First-principles data

Task: estimate the DD-r2SCANH result for boron nitride (R3m, no. 160).
Answer: DD-r2SCANH minimum direct gap minus fundamental gap 2.37 eV